formula, case, method, remark, result
Si–C bond cleavage by aqueous OH⁻ in the low-k organosilicate cluster model Si(OH)3-CH3, "2 further explicit waters, etchant at 1 mol/L, associative path", ωB97M-V/SMD//B3LYP-D4, this method missed its lab check, free energy of the pre-reaction complex with respect to the isolated reactants at 25 °C -9.1 kJ mol⁻¹; ΔG of TS1 for Si-O bond formation at 25 °C with respect to the separate reactants 38.2 kJ mol⁻¹; Gibbs free energy change for forming the intermediate adduct from the separated reactants at 25 °C 25.4 kJ mol⁻¹; Gibbs free energy change ΔG on going from the separated reactants to the second TS (Si–C scission and hydrogen transfer) at 25 °C 113.4 kJ mol⁻¹; Gibbs energy ΔG of the post-reactive complex relative to the reactants at infinite separation (25 °C) -99.6 kJ mol⁻¹
4H-SiC, "(Si_C + Sc_Si) complex, in its lowest form at each charge", r²SCAN, not checked against measurements, lowest principal value of the force dipole tensor at defect charge q = 0 (positive when it dilates the crystal) 13.2 eV; median of the three elastic dipole tensor eigenvalues for the defect with charge 0 (positive when the crystal tends to expand) 42.8 eV; maximum eigenvalue of the elastic dipole tensor Pij for q = 0 (positive = expansive) 42.8 eV
the reaction CH3CH(CH3)NCHCNCH(CH3)CH3* → CH3CH(CH3)NCHCNC(CH3)CH3* + H* on Co/Si-terminated CoSi2(110), -, optB88-vdW//rev-vdW-DF2, the same calculation in rev-vdW-DF2 missed its lab check, activation energy from the adsorbed reactant 1.14 eV
N(CH3)2* on Al/Cu-terminated θ-CuAl2(101), 1.41 nm² cell, rev-vdW-DF2, -, work function at a coverage of 2.8 per nm² 3.52 eV; mean atoms-in-molecules (Bader) net charge per adsorbate at 2.8 per square nanometre -0.73 e; work function at a coverage of 3.6 per nm² 3.47 eV; mean atoms-in-molecules (Bader) net charge per adsorbate at 3.6 per square nanometre -0.74 e; work function at a coverage of 4.3 per nm² 3.11 eV; mean atoms-in-molecules (Bader) net charge per adsorbate at 4.3 per square nanometre -0.74 e